Calculated properties

Within rev-vdW-DF2//r²SCAN+rVV10, HNEt2 adsorbed on amorphous SiO2 with 4.1 OH per nm² (coverage 0.69 per nm², intact) (remark: the same calculation in r2SCAN+rVV10 missed its lab check; one small patch, and a learned potential made the glass; the surface is metastable, as it has a lower form; at best metastable, as a reacted form is lower in r2SCAN+rVV10) is found to have an E_slab+ads − E_slab − E_ads,free of -1.05 eV.
Within RPBE-D3//r²SCAN+rVV10, PCl3 adsorbed on amorphous HfO2 with 6.7 OH per nm² (coverage 0.84 per nm², intact) (remark: not checked against measurements; one small patch, and a learned potential made the glass) is found to have an E_slab+ads − E_slab − E_ads,free of -0.72 eV.
Within RPBE-D3//r²SCAN+rVV10, Si(100)-(2×1) with one Br on each dimer atom and adsorbed SiCl4 (adsorbed as the whole molecule, 0.85 per square nanometre) (remark: not checked against measurements) is found to have an E_slab+ads − E_slab − E_ads,free of -0.28 eV.
Within r²SCAN+rVV10, thiophene adsorbed on amorphous Al2O3 with 7.2 OH per nm² (coverage 0.90 per nm², intact) (remark: not checked against measurements; one small patch, and a learned potential made the glass; the surface is metastable, as it has a lower form; a bond of the surface opens) is found to have an E_slab+ads − E_slab − E_ads,free of -0.73 eV.